DFT results

The (100) surface plane of RuTeSe (P2$_1$3, #198) was studied in r2SCAN, where its ionization potential equals 5.09 eV.
Within r2SCAN+rVV10, the (001) surface plane of RbInTe$_2$ (C2/c, #15) is found to have an ionization potential of 4.98 eV.
The (100) surface plane of Be$_8$BCl$_3$F$_{16}$ (P2, #3) was studied in r2SCAN, where its ionization potential equals 8.01 eV.
The (001) surface plane of RuIrSbTeS$_2$ (P2$_1$, #4) was studied in r2SCAN+rVV10, where its ionization potential equals 5.05 eV.
The (001) surface of Sn(AsO4)(OH)·H2O (P-1) was studied in r2SCAN, where its ionization potential equals 6.52 eV.
The (0001) surface plane of Sn$_2$PBr (R$\bar{3}$m, #166) was studied in r2SCAN+rVV10, where its ionization potential equals 5.08 eV.
The (211) surface plane of LuCu$_2$O$_4$ (I4$_1$/a, #88) was studied in r2SCAN+U+rVV10, where its ionization potential equals 5.39 eV.
Within r2SCAN, the (110) surface of SrCa3Lu8O16 (P-4m2) is found to have an ionization potential of 4.78 eV.
Within r2SCAN, the (100) surface plane of calcium strontium orthosilicate (Pnma, #62) is found to have an ionization potential of 3.91 eV.
Within r2SCAN, the (110) surface of chalcopyrite LiInSe2 (I-42d) is found to have an ionization potential of 6.22 eV.
The (011) surface plane of β-HfB$_2$O$_5$ was studied in r2SCAN, where its ionization potential equals 7.34 eV.
The (101) surface plane of anatase-type stannic oxide (I4$_1$/amd, #141) was studied in r2SCAN, where its ionization potential equals 7.77 eV. As measured, SnO2 (P42/mnm) has an ionisation energy of 8.6 eV.